Simulation summary

* tetragonal Sr2ScAg3Sn4 (space group P-4m2): r²SCAN average Bader charge of Sr 1.42 e, average Bader charge of Sc 1.49 e, average Bader charge of Ag -0.61 e, average Bader charge of Sn -0.63 e